With DFT-PBE, we obtain for a two-dimensional (2D) nanosheet of Bi3SbS3Te3 (ε_biax = -2% in plane) a theoretical minimum direct band gap of 1.080 eV.

Calculations on α-AlF3 (space group R-3c) (at 6 GPa) with DFT-PBE yield a theoretical minimum direct band gap of 8.264 eV. Experimentally, AlF3 (R-3c) at ambient pressure has a band gap of 11.0 eV (approximate value).